First-principles data

Task: estimate the DD-RSH-CAM result for a substitutional Pd atom in alpha-germanium.
Answer: nearest-neighbour Pd–Ge distance, charge state 0 2.36 angstrom, off-center displacement of Pd (charge state 0) 0.23 angstrom, nearest-neighbour Pd–Ge distance, charge state -1 2.36 angstrom, off-center displacement of Pd (charge state -1) 0.13 angstrom, nearest-neighbour Pd–Ge distance, charge state -2 2.34 angstrom and off-center displacement of Pd (charge state -2) 0.02 angstrom